DFT results

- MgSiSb₂ (space group R3̄m, no. 166): PET-OMAD-S (machine-learned potential) formation energy 0.02 eV/atom
- hafnium platinum sulfide (HfPt₃S₈) (space group C2/m, no. 12): PBE+D3(BJ) formation energy -0.70 eV/atom
- tantalum molybdenum ruthenium silicide (Ta₂MoRu₃Si₃) (space group Amm2, no. 38): r²SCAN formation energy -0.58 eV/atom
- ordered Mo₀.₅W₀.₅S₂ (space group P6̄m2, no. 187): rev-vdW-DF2 formation energy -1.00 eV/atom
- scandium indium aluminum nitride (ScInAlN₃) (space group Imm2, no. 44): r²SCAN (remark: doubtful: it includes the strain energy of another functional's geometry) formation energy -1.07 eV/atom
- ordered HfSn₀.₅Si₀.₅O₄ (space group Cmm2, no. 35): PW91 (remark: doubtful: it includes the strain energy of another functional's geometry) formation energy -2.72 eV/atom
- calcium manganese antimonide (Ca₅Mn₂Sb₆) (space group Pbam, no. 55): GGA-PBE formation energy -0.63 eV/atom
- ordered InP₀.₄As₀.₆ (space group Imm2, no. 44): r2SCAN+D3(BJ) (remark: doubtful: it includes the strain energy of another functional's geometry) formation energy -0.37 eV/atom
- cobalt tin sulfide (CoSnS₃) (space group R3c, no. 161), spins ferromagnetic: DFT-LDA (remark: doubtful: it includes the strain energy of another functional's geometry) formation energy -0.46 eV/atom
- SnGeScSb₃Te₈ (space group Pm, no. 6): r²SCAN formation energy -0.18 eV/atom
- Y2ZrNb (space group Pmm2): DFT-LDA (remark: doubtful: it includes the strain energy of another functional's geometry) formation energy 0.25 eV/atom
- niobium nitride (Nb₅N₆) (space group P6₃/mcm, no. 193): rSCAN (remark: doubtful: it includes the strain energy of another functional's geometry) formation energy -1.35 eV/atom
- CdGe₃Cu₂O₆ (space group P4mm, no. 99): r²SCAN (remark: doubtful: it includes the strain energy of another functional's geometry) formation energy -0.83 eV/atom
- As2SiTeO8 (space group Pm): MS2 (remark: doubtful: it includes the strain energy of another functional's geometry) formation energy -1.34 eV/atom
- Ca4Nb2O9 (space group P-3m1): r²SCAN formation energy -3.13 eV/atom
- ordered W₀.₅Mo₀.₅Se₀.₂₅Te₁.₇₅ (space group Pm, no. 6): rev-vdW-DF2 (remark: doubtful: it includes the strain energy of another functional's geometry) formation energy -0.17 eV/atom